Computed values

At the MACE-MPA-0 (machine-learned potential) level, lithium rubidium sulphate (RbLiSO4) (F-43m, No. 216) shows a frequency of the lowest Γ-point optical mode (negative values denote imaginary frequencies) of -79.80 cm^-1.
According to r2SCAN meta-GGA, CaTiIrIn (F-43m, No. 216) has a frequency of the lowest Γ-point optical mode (negative values denote imaginary frequencies) of 127.0 cm^-1.
According to HSE06 hybrid DFT, MnInSn (I4mm, No. 107) has a frequency of the lowest Γ-point optical mode (negative values denote imaginary frequencies) of 35.40 cm^-1.
According to rVV10, ZrMoS4 (Pm) has a frequency of the lowest Γ-point optical mode (negative values denote imaginary frequencies) of 107.2 cm^-1.
According to PET-MAD-S 1.6 (machine-learned potential), Mg4Se3Te (Cm) has a frequency of the lowest Γ-point optical mode (negative values denote imaginary frequencies) of 44.65 cm^-1.
According to GGA-PBEsol, CaZn3SeTe3 (R3m, No. 160) (+0.8% biaxial strain in the (0001) plane) has a frequency of the lowest Γ-point optical mode (negative values denote imaginary frequencies) of 19.22 cm^-1.
According to GGA-PBEsol, NaLuTe2 (R-3m) has a frequency of the lowest Γ-point optical mode (negative values denote imaginary frequencies) of 94.52 cm^-1, an average electronic part of the relative permittivity of 7.823, an orientationally averaged refractive index in the long-wavelength limit of 2.797 and a refractive index difference n_e − n_o of -0.477.
At the r2SCAN meta-GGA level, Be2PN3 (Cmc2_1, No. 36) (+1.5% uniaxial strain along [001]) shows a frequency of the lowest Γ-point optical mode (negative values denote imaginary frequencies) of 329.6 cm^-1, an average electronic part of the relative permittivity of 4.364 and an orientationally averaged refractive index in the long-wavelength limit of 2.089.
According to MACE-MPA-0 (machine-learned potential), B3N2P (Imm2, No. 44) (+2.4% biaxial strain in the (100) plane) (remark: doubtful: it relaxed to a cell whose proportions differ from the given one's by over 8%) has a frequency of the lowest Γ-point optical mode (negative values denote imaginary frequencies) of 293.5 cm^-1.
According to r2SCAN meta-GGA, Ga5N3Sb2 (R3m, No. 160) has a frequency of the lowest Γ-point optical mode (negative values denote imaginary frequencies) of -28.99 cm^-1.
According to r2SCAN meta-GGA, Ga6P5Sb (P3m1, No. 156) has a frequency of the lowest Γ-point optical mode (negative values denote imaginary frequencies) of 39.48 cm^-1, a κ_l,avg (300 K) of 31.57 W m-1 K-1, a 300 K lattice thermal conductivity (LTC) transverse to the c axis of 39.42 W m-1 K-1 and an orientation-averaged phonon thermal conductivity at 300 K for isotopically pure material of 32.94 W m-1 K-1.
According to GGA-PBEsol, YB (Cmcm, No. 63) has a frequency of the lowest Γ-point optical mode (negative values denote imaginary frequencies) of 137.6 cm^-1, an electron-phonon coupling parameter of 0.393 and a mean free path of electrons at 300 K of 6.036 nm.
At the PET-OMat-S (machine-learned potential) level, Cu4SnAs10 (R3m) shows a frequency of the lowest Γ-point optical mode (negative values denote imaginary frequencies) of 38.92 cm^-1.
At the SevenNet-0 (machine-learned potential) level, Lu2IrNi3 (R-3m, No. 166) shows a frequency of the lowest Γ-point optical mode (negative values denote imaginary frequencies) of 54.23 cm^-1.
According to GGA-PBEsol, KGeO3 (P4mm, No. 99) has a frequency of the lowest Γ-point optical mode (negative values denote imaginary frequencies) of 119.1 cm^-1.
At the rVV10 level, TiSnPtS6 (R3, No. 146) (+2.4% biaxial strain in the (0001) plane, other dimensions held) (remark: doubtful: the cells may differ in a second way, such as a distortion that only some of them made, so their differences needn't come from the stated change) shows a frequency of the lowest Γ-point optical mode (negative values denote imaginary frequencies) of 69.58 cm^-1.
At the GGA-PBEsol level, Pd2CuZn5 (I4/mmm) shows a frequency of the lowest Γ-point optical mode (negative values denote imaginary frequencies) of 36.90 cm^-1, a ρ_ab (phonon-limited, 300 K) of 8.136 μΩ·cm, a c-axis resistivity due to electron-phonon scattering at 300 K of 7.396 μΩ·cm, an electron-phonon coupling parameter of 0.378 and a mean free path of electrons at 300 K of 11.22 nm.
At the HSE06 hybrid DFT level, LaAg5F8 (I-4m2, No. 119) shows a frequency of the lowest Γ-point optical mode (negative values denote imaginary frequencies) of 10.93 cm^-1.
According to r2SCAN meta-GGA, Ga4AlBN6 (R3, No. 146) has a frequency of the lowest Γ-point optical mode (negative values denote imaginary frequencies) of 165.7 cm^-1.
At the r2SCAN meta-GGA level, InB3Sb2As2 (Amm2, No. 38) (-4.5% biaxial strain in the (001) plane) shows a frequency of the lowest Γ-point optical mode (negative values denote imaginary frequencies) of 36.07 cm^-1.
At the HSE06 hybrid DFT level, Ca2MgN2 (C2/m, No. 12) (-1% biaxial strain in the (001) plane) shows a frequency of the lowest Γ-point optical mode (negative values denote imaginary frequencies) of 145.2 cm^-1.
At the MACE-MPA-0 (machine-learned potential) level, CaAgBiO4 (I-4) shows a frequency of the lowest Γ-point optical mode (negative values denote imaginary frequencies) of 57.17 cm^-1.
At the HISS level, TaPd (Pmma, No. 51) shows a frequency of the lowest Γ-point optical mode (negative values denote imaginary frequencies) of -39.36 cm^-1.
At the r2SCAN meta-GGA level, Ba3Ti2O7 (Fmm2, No. 42) shows a frequency of the lowest Γ-point optical mode (negative values denote imaginary frequencies) of 79.05 cm^-1, an average electronic part of the relative permittivity of 4.875 and an orientationally averaged refractive index in the long-wavelength limit of 2.208.
According to r2SCAN meta-GGA, RbLiHgF6 (P312, No. 149) has a frequency of the lowest Γ-point optical mode (negative values denote imaginary frequencies) of -158.4 cm^-1.
At the MACE-MPA-0 (machine-learned potential) level, CoAg7 (I4/mmm, No. 139) (on the lattice of CoPd7) shows a frequency of the lowest Γ-point optical mode (negative values denote imaginary frequencies) of 103.8 cm^-1.
At the r2SCAN meta-GGA level, W2Co3Al (Cmmm, No. 65) (-2.4% biaxial strain in the (001) plane) shows a frequency of the lowest Γ-point optical mode (negative values denote imaginary frequencies) of 60.61 cm^-1.
According to rVV10, AgNCO (Cmcm) (-2% biaxial strain in the (100) plane) has a frequency of the lowest Γ-point optical mode (negative values denote imaginary frequencies) of 11.55 cm^-1.
At the r2SCAN meta-GGA level, Mn3Co4Si (I4/mmm, No. 139) shows a frequency of the lowest Γ-point optical mode (negative values denote imaginary frequencies) of 208.9 cm^-1.
According to HSE06 hybrid DFT, Ta3Te4 (P63/m) has a frequency of the lowest Γ-point optical mode (negative values denote imaginary frequencies) of 49.60 cm^-1.
At the PET-OMat-S (machine-learned potential) level, CsHg2 (Imma, No. 74) (remark: doubtful: it relaxed to a cell whose proportions differ from the given one's by over 8%) shows a frequency of the lowest Γ-point optical mode (negative values denote imaginary frequencies) of 18.30 cm^-1.
At the r2SCAN+rVV10 level, ZnPb3O4 (Pmm2) shows a frequency of the lowest Γ-point optical mode (negative values denote imaginary frequencies) of 52.15 cm^-1.